Computed values

DFT-PBEsol predicts that polar orthorhombic (Pca21) HfO2 with Ti on 12.5% of the cation sites ((111) film at +2% biaxial strain, one quasi-random Hf28Ti4O64 cell) (remark: not checked against measurements) has a mean static k value at fixed strain of 35.7, a static relative permittivity ε_r along the film normal at constant strain of 33.8, a mean optical dielectric constant of 5.38, a long-axis (a) static dielectric constant, strain-clamped of 26.1, a static dielectric constant along b at fixed strain of 37.9 and an ε_c at fixed strain (static, polar axis) of 43.0. r2SCAN+rVV10 gives Sr-doped tetragonal (P42/nmc) HfO2 with Sr on 6.25% of cation sites and compensating vacancies on 3.12% of O sites (relaxed lattice parameters and positions (zero stress), one Hf30Sr2O62 SQS, no configurational averaging) (remark: this method missed its lab check; the tetragonal cell is distorted, and is tetragonal only on average; linear only in small fields) a mean static k value at fixed strain of 33.6, a lowest principal static κ at fixed strain of 26.2, an ε_2^S (static, ε_1^S ≤ ε_2^S ≤ ε_3^S, principal values) of 29.2 and a largest principal static relative permittivity ε^S of 45.3. DFT-PBEsol predicts that polar orthorhombic (Pca21) ZrO2 with Yb on 18.8% of the cation sites and compensating vacancies on 4.69% of the O sites (stress-free, one quasi-random Zr26Yb6O61 cell) (remark: the polar phase is strongly distorted) has a mean static k value at fixed strain of 29.8, a long-axis (a) static dielectric constant, strain-clamped of 25.0, a static dielectric constant along b at fixed strain of 27.4 and an ε_c at fixed strain (static, polar axis) of 36.9. DFT (LDA) gives Gd,F-codoped t-HfO2 (P42/nmc) with 3.12% Gd on the cation sublattice and 1.56% F on the anion sublattice (relaxed lattice parameters and positions (zero stress), one Hf31GdO63F SQS, no configurational averaging) (remark: the same calculation in r2SCAN+rVV10 missed its lab check; the cell is held, and may deform if free; functionals disagree widely) a mean static k value at fixed strain of 61.5, a lowest principal static κ at fixed strain of 18.6, an ε_2^S (static, ε_1^S ≤ ε_2^S ≤ ε_3^S, principal values) of 74.3 and a largest principal static relative permittivity ε^S of 91.5. DFT (LDA) gives La-doped m-ZrO2 (space group P21/c), 6.25 cat.% La, with 1.56% compensating and 3.12% uncompensated vacancies on the O sites (relaxed lattice parameters and positions (zero stress), one Zr30La2O61 SQS, no configurational averaging) (remark: not checked against measurements; the gap is narrow, which makes responses unsure) a mean static k value at fixed strain of 22.2, a mean optical dielectric constant of 6.91, a lowest principal static κ at fixed strain of 17.8, an ε_2^S (static, ε_1^S ≤ ε_2^S ≤ ε_3^S, principal values) of 22.7 and a largest principal static relative permittivity ε^S of 26.0. DFT (LDA) predicts that La-doped tetragonal (P42/nmc) Hf0.5Zr0.5O2 with La on 6.25% of cation sites and compensating vacancies on 1.56% of O sites (film constrained in plane to the (111) net of the polar phase, biaxially strained by 0%, own lowest-energy orientation, alloy modeled by one Hf15Zr15La2O63 SQS) (remark: the same calculation in r2SCAN+rVV10 missed its lab check; the tetragonal cell is distorted, and is tetragonal only on average) has a mean static k value at fixed strain of 37.1, a static permittivity normal to the film at fixed strain, with its fourfold axis at about 55° to the film's normal of 36.2, a lowest principal static κ at fixed strain of 25.1, an ε_2^S (static, ε_1^S ≤ ε_2^S ≤ ε_3^S, principal values) of 42.5 and a largest principal static relative permittivity ε^S of 43.7. DFT-r2SCAN predicts that B-doped polar orthorhombic Hf0.5Zr0.5O2 (Pca2₁) with B on 12.5% of cation sites and charge-compensating vacancies on 3.12% of O sites (relaxed lattice parameters and positions (zero stress), one Hf14Zr14B4O62 SQS, no configurational averaging) has a mean static k value at fixed strain of 22.7, a long-axis (a) static dielectric constant, strain-clamped of 18.8, a static dielectric constant along b at fixed strain of 23.1 and an ε_c at fixed strain (static, polar axis) of 26.2. r2SCAN+rVV10 predicts that tetragonal ZrO2:Si (P42/nmc, Si at 6.25% of cations) (film constrained in plane to the (111) net of the polar phase, biaxially strained by +3%, own lowest-energy orientation, alloy modeled by one Zr30Si2O64 SQS) (remark: this method missed its lab check; the tetragonal cell is distorted, and is tetragonal only on average) has a mean static k value at fixed strain of 29.1, a static permittivity normal to the film at fixed strain, with its fourfold axis at about 55° to the film's normal of 22.9, a lowest principal static κ at fixed strain of 20.8, an ε_2^S (static, ε_1^S ≤ ε_2^S ≤ ε_3^S, principal values) of 26.3 and a largest principal static relative permittivity ε^S of 40.1. DFT-r2SCAN predicts that La-doped polar orthorhombic ZrO2 (Pca2₁) with La on 6.25% of cation sites and charge-compensating vacancies on 1.56% of O sites ((001) growth plane, +1% biaxial strain, disorder represented by a single quasi-random Zr30La2O63 supercell) (remark: not checked against measurements) has a mean static k value at fixed strain of 28.4, a static relative permittivity ε_r along the film normal at constant strain of 30.8, a mean optical dielectric constant of 4.97, a long-axis (a) static dielectric constant, strain-clamped of 23.6, a static dielectric constant along b at fixed strain of 30.8 and an ε_c at fixed strain (static, polar axis) of 30.8. DFT-PBEsol predicts that (Y, F) co-substituted perovskite SrHfO3 (1 Y on Hf sites and 1 F on O sites per 8 formula units) (lowest-energy config. found, stress = 0, SG P1, pseudocubic a ≤ b ≤ c, single domain, 0 K, const. strain) (remark: the same calculation in r2SCAN+rVV10 missed its lab check) has an orientationally averaged static dielectric constant of 29.0, a static relative permittivity along the a axis of 32.4, a static dielectric constant along b of 27.1 and a c-axis static dielectric constant of 27.5. DFT (LDA) predicts that Al–Si co-doped polar o-phase ZrO2 (Pca2_1) with Al on 6.25% and Si on 3.12% of cation sites, compensated by vacancies on 1.56% of O sites (relaxed lattice parameters and positions (zero stress), one Zr29Al2SiO63 SQS, no configurational averaging) (remark: the polar phase is strongly distorted) has a mean static k value at fixed strain of 31.5, a long-axis (a) static dielectric constant, strain-clamped of 20.6, a static dielectric constant along b at fixed strain of 28.6 and an ε_c at fixed strain (static, polar axis) of 45.4. DFT (LDA) predicts that the P21/c monoclinic phase of HfO2 with Zr dopants occupying 75% of cation sites (relaxed lattice parameters and positions (zero stress), one Zr24Hf8O64 SQS, no configurational averaging) has a mean static k value at fixed strain of 19.0, a lowest principal static κ at fixed strain of 15.5, an ε_2^S (static, ε_1^S ≤ ε_2^S ≤ ε_3^S, principal values) of 19.7 and a largest principal static relative permittivity ε^S of 21.7.